Calculated properties

compound & case & theory & remark & binding energy to the surface (negative if bound) [eV] \\
\hline
CH$_{3}$OH adsorbed on Ir(211) precovered with hexafluoroacetylacetonate at 1.6 per nm² & 1.82 nm² cell, hfac: hexafluoroacetylacetonate & optB88-vdW//rev-vdW-DF2 & the same calculation in rev-vdW-DF2 missed its lab check on clean surfaces & -1.54 \\
N$_{2}$H$_{4}$ adsorbed on (10$\bar{1}$5)-oriented ruthenium after prior adsorption of 1.8 C₅H₅ groups per nm² & 1.69 nm² of surface per periodic cell & optB88-vdW//rev-vdW-DF2 & the same calculation in rev-vdW-DF2 missed its lab check on clean surfaces & -1.66 \\
CH$_{3}$OH adsorbed on Rh(211) precovered with hexafluoroacetylacetonate at 1.7 per nm² & 1.78 nm² cell, hfac: hexafluoroacetylacetonate & RPBE//rev-vdW-DF2 & the same calculation in rev-vdW-DF2 missed its lab check on clean surfaces; the layer has a lower arrangement that the search missed; the search may have missed a lower arrangement of the layer & -0.47 \\